Simulation summary

We ran revPBE on the (11-20) hexagonal-diamond Ge surface (slab thickness 16.2 Å, H-passivated) and found that its surface formation energy with respect to the bulk and H2 molecules is 0.385 J/m².

When the (110) zinc-blende SiC surface (slab thickness 4.6 Å, H-passivated) is calculated with LDA (remark: doubtful: it includes the strain energy of another functional's geometry), the surface formation energy with respect to the bulk and H2 molecules is -0.187 J/m².

We ran PBE on the (11-20) trigonal SiGe surface in P3m1 (slab thickness 6.0 Å, H-passivated) and found that its surface formation energy with respect to the bulk and H2 molecules is 0.211 J/m².

When the (001) diamond cubic Si surface in Fd-3m (slab thickness 9.6 Å, H-passivated) is calculated with PET-OMat-S (machine-learned potential), the surface formation energy with respect to the bulk and H2 molecules is 0.385 J/m².